Simulation summary

We ran transition-state theory on HSE06-D3(BJ)//r2SCAN+rVV10 on the reaction [C6H5O]* + MoO2Cl2 → Cl* + [C6H5O]MoO2Cl at a full inhibitor layer of phenol (bound by phenol + OH* → C6H5O* + H2O; 4.1 per nm²), less one molecule per cell, on amorphous SiO2 surface bearing 4.1 OH groups per nm² (1.45 nm² cell, gas at 10 Pa) (remark: not checked against measurements; one patch of a glass that a learned potential made; the slab has a lower form; with estimated vibrations) and found that its base-10 logarithm of the per-site net rate in s⁻¹ at 250 °C, assuming no competing reactions is -13.9, its base-10 logarithm of the per-site net rate in s⁻¹ at 400 °C, assuming no competing reactions is -11.0 and its base-10 logarithm of the per-site net rate in s⁻¹ at 550 °C, assuming no competing reactions is -9.1.
We ran transition-state theory on rev-vdW-DF2//r2SCAN+rVV10 on the reaction Ru(tmm)(CO)3 → C7H5O3Ru* + H* (by C-H scission; Ru(tmm)(CO)3 = tricarbonyl(trimethylenemethane)ruthenium) at a full inhibitor layer of CF3C2H4SH (bound by CF3C2H4SH → C3H4SF3* + ½ H2; 5.7 per nm²) on pristine Ru(0001) (1.57 nm² cell, gas at 10 Pa) (remark: not checked against measurements; a surface atom is drawn up, over an unknown barrier; from a constrained structure, not a true saddle; the final products' energy is unknown; with estimated vibrations) and found that its base-10 logarithm of the per-site net rate in s⁻¹ at 150 °C, assuming no competing reactions is -89.5, its base-10 logarithm of the per-site net rate in s⁻¹ at 250 °C, assuming no competing reactions is -72.7 and its base-10 logarithm of the per-site net rate in s⁻¹ at 350 °C, assuming no competing reactions is -61.2.
When the reaction CH3O3S* + H2 → MeSO3H + H* at a full inhibitor layer of methanesulfonic acid (bound by MeSO3H → CH3SO3* + ½ H2; 5.6 per nm²) on clean TiN(100) (1.78 nm² cell, gas at 10 Pa) is calculated with transition-state theory on optB88-vdW//r2SCAN+rVV10 (remark: r2SCAN+rVV10 missed its lab check on layers' densities and losses), the base-10 logarithm of the per-site net rate in s⁻¹ at 150 °C, assuming no competing reactions is -30.4, the base-10 logarithm of the per-site net rate in s⁻¹ at 250 °C, assuming no competing reactions is -23.1, the base-10 logarithm of the per-site net rate in s⁻¹ at 350 °C, assuming no competing reactions is -18.7 and the base-10 logarithm of the per-site net rate in s⁻¹ at 450 °C, assuming no competing reactions is -15.7.
We ran transition-state theory on ωB97M-V//r2SCAN+rVV10 on the reaction MoO2Cl2 → MoO2Cl* + Cl* at a full inhibitor layer of (dimethylamino)trimethylsilane (bound by SiMe3(NMe2) + F* → C2H6N* + SiC3H9F; 2.5 per nm²), less one molecule per cell, on amorphous HfO2 bearing 6.7 fluorine atoms per square nanometer (1.19 nm² cell, gas at 10 Pa) (remark: not checked against measurements; one patch of a glass that a learned potential made; the product can fall back, so it assumes a further step that takes 1 s; the slab has a lower form; with estimated vibrations) and found that its base-10 logarithm of the per-site net rate in s⁻¹ at 250 °C, assuming no competing reactions is -2.8, its base-10 logarithm of the per-site net rate in s⁻¹ at 400 °C, assuming no competing reactions is -5.1 and its base-10 logarithm of the per-site net rate in s⁻¹ at 550 °C, assuming no competing reactions is -6.6.
We ran transition-state theory on optB88-vdW//r2SCAN+rVV10 on the reaction [C3H7O]* + Ru(EtCp)2 → EtCp* + [C3H7O]Ru(EtCp) (Ru(EtCp)2 = bis(ethylcyclopentadienyl)ruthenium) at a full inhibitor layer of isopropanol (bound by iPrOH → C3H7O* + ½ H2; 3.4 per nm²), less one molecule per cell, on pristine Cu(111) (1.48 nm² cell, gas at 10 Pa) (remark: not checked against measurements; a lower path may exist; an inhibitor lifts off the surface, over an unknown barrier; from a constrained structure, not a true saddle; the true top may be higher; with estimated vibrations) and found that its base-10 logarithm of the per-site net rate in s⁻¹ at 150 °C, assuming no competing reactions is -23.8, its base-10 logarithm of the per-site net rate in s⁻¹ at 250 °C, assuming no competing reactions is -19.3 and its base-10 logarithm of the per-site net rate in s⁻¹ at 350 °C, assuming no competing reactions is -16.3.
We ran transition-state theory on rev-vdW-DF2//r2SCAN+rVV10 on the reaction [C6H5N]H* + LaCp3 → [C6H5N]La(C5H5)2* + CpH (LaCp3 = tris(cyclopentadienyl)lanthanum) at a full inhibitor layer of aniline (bound by aniline → C6H6N* + ½ H2; 2.7 per nm²) on pristine W(110) (1.48 nm² cell, gas at 10 Pa) (remark: not checked against measurements; with estimated vibrations) and found that its base-10 logarithm of the per-site net rate in s⁻¹ at 150 °C, assuming no competing reactions is -7.0, its base-10 logarithm of the per-site net rate in s⁻¹ at 250 °C, assuming no competing reactions is -6.2 and its base-10 logarithm of the per-site net rate in s⁻¹ at 350 °C, assuming no competing reactions is -5.6.
We ran transition-state theory on HSE06-D3(BJ)//r2SCAN+rVV10 on the reaction Mo(C6H6)(C6H6·H)* + H2 → MoH(C6H6)(C6H6·H)* + H* (with that H on an atom that held the fragment) on O-Mo(C6H6)(C6H6·H)*-decorated amorphous Ta2O5 (4.7 OH per nm²), made by O-H* + Mo(C6H6)2 → O-Mo(C6H6)(C6H6·H)* (1.27 nm² cell, gas at 10 Pa) (remark: not checked against measurements; a by-product's leaving isn't counted; a lower path may exist; a product has no bond to the surface, and might desorb; its electronic state is in doubt; one patch of a glass that a learned potential made; other bonds change too; the product can fall back, so it assumes a further step that takes 1 s; the slab has a lower form; with estimated vibrations) and found that its base-10 logarithm of the per-site net rate in s⁻¹ at 150 °C, assuming no competing reactions is -11.4, its base-10 logarithm of the per-site net rate in s⁻¹ at 250 °C, assuming no competing reactions is -9.3, its base-10 logarithm of the per-site net rate in s⁻¹ at 350 °C, assuming no competing reactions is -9.4 and its base-10 logarithm of the per-site net rate in s⁻¹ at 450 °C, assuming no competing reactions is -9.5.
We ran transition-state theory on optB88-vdW//r2SCAN+rVV10 on the reaction Si(OH)(OtBu)3 → Si(OtBu)3* + OH* (Si(OH)(OtBu)3 = tris(tert-butoxy)(hydroxy)silane) at a full inhibitor layer of (dimethylamino)trimethylsilane (bound by SiMe3(NMe2) → SiC5H14N* + ½ H2; 2.0 per nm²) on pristine Mo(110) (1.54 nm² cell, gas at 10 Pa) (remark: not checked against measurements; a product has no bond to the surface, and might desorb; from a constrained structure, not a true saddle; other bonds change too; the inhibitors move aside, over an unknown barrier; with estimated vibrations) and found that its base-10 logarithm of the per-site net rate in s⁻¹ at 150 °C, assuming no competing reactions is -11.6, its base-10 logarithm of the per-site net rate in s⁻¹ at 250 °C, assuming no competing reactions is -10.1 and its base-10 logarithm of the per-site net rate in s⁻¹ at 350 °C, assuming no competing reactions is -9.1.
We ran transition-state theory on HSE06-D3(BJ)//r2SCAN+rVV10 on the reaction O-[C3H9Si]* + MoO2Cl2 → O-MoOCl2(O[C3H9Si])* at a full inhibitor layer of (dimethylamino)trimethylsilane (bound by SiMe3(NMe2) + H* → SiC3H9* + C2H7N; 2.8 per nm²) on hydroxylated (0001) surface of wurtzite ZnO with 5.6 bridging OH groups per nm² (1.44 nm² cell, gas at 10 Pa) (remark: not checked against measurements; from a constrained structure, not a true saddle; other bonds change too; the polar slab has an unscreened field; the top may be a constrained point on the way into the layer; with estimated vibrations) and found that its base-10 logarithm of the per-site net rate in s⁻¹ at 250 °C, assuming no competing reactions is -8.5, its base-10 logarithm of the per-site net rate in s⁻¹ at 400 °C, assuming no competing reactions is -6.9 and its base-10 logarithm of the per-site net rate in s⁻¹ at 550 °C, assuming no competing reactions is -5.9.
When the reaction C4H11O3Si* + H2O → Si(nBu)(OH)3 + OH* at a full inhibitor layer of butyltrihydroxysilane (bound by Si(nBu)(OH)3 + NH2* → SiC4H11O3* + NH3; 3.4 per nm²) on a-Si3N4 with 4.3 NH2/nm² and 4.3 NH/nm² (1.16 nm² cell, gas at 10 Pa) is calculated with transition-state theory on r2SCAN+rVV10 (remark: this method missed its lab check on layers' densities and losses; its edge-sharing tetrahedra may be unusually reactive; one patch of a glass that a learned potential made; the slab has a lower form), the base-10 logarithm of the per-site net rate in s⁻¹ at 150 °C, assuming no competing reactions is -15.0, the base-10 logarithm of the per-site net rate in s⁻¹ at 250 °C, assuming no competing reactions is -12.2, the base-10 logarithm of the per-site net rate in s⁻¹ at 350 °C, assuming no competing reactions is -10.3 and the base-10 logarithm of the per-site net rate in s⁻¹ at 450 °C, assuming no competing reactions is -8.9.
We ran transition-state theory on rev-vdW-DF2//r2SCAN+rVV10 on the reaction Hf(NMe2)4 → C8H23HfN4* + H* (by C-H scission, on the surface's metal atoms; Hf(NMe2)4 = tetrakis(dimethylamido)hafnium) at a full inhibitor layer of ethanol (bound by EtOH → C2H5O* + ½ H2; 7.8 per nm²), less one molecule per cell, on clean c-TaN(100), distorted (1.54 nm² cell, gas at 10 Pa) (remark: not checked against measurements; a product has no bond to the surface, and might desorb; assumes that the H is carried off; its electronic state is in doubt; the ideal slab's distortion is peculiar to this cell; with estimated vibrations) and found that its base-10 logarithm of the per-site net rate in s⁻¹ at 150 °C, assuming no competing reactions is -31.4, its base-10 logarithm of the per-site net rate in s⁻¹ at 250 °C, assuming no competing reactions is -27.1 and its base-10 logarithm of the per-site net rate in s⁻¹ at 350 °C, assuming no competing reactions is -24.1.
We ran transition-state theory on rev-vdW-DF2//r2SCAN+rVV10 on the reaction Si-H* + Ru(EtCp)2 → Si-Ru(EtCp)* + EtCpH (Ru(EtCp)2 = bis(ethylcyclopentadienyl)ruthenium) at a full inhibitor layer of butanethiol (bound by BuSH + NH2* → C4H9S* + NH3; 3.4 per nm²) on NH2/H-terminated Si(100)-(2×1) (one of each per dimer, all NH2 on the same side of the dimer row) (1.18 nm² cell, gas at 10 Pa) (remark: not checked against measurements; with estimated vibrations) and found that its base-10 logarithm of the per-site net rate in s⁻¹ at 150 °C, assuming no competing reactions is -26.1, its base-10 logarithm of the per-site net rate in s⁻¹ at 250 °C, assuming no competing reactions is -21.7 and its base-10 logarithm of the per-site net rate in s⁻¹ at 350 °C, assuming no competing reactions is -18.7.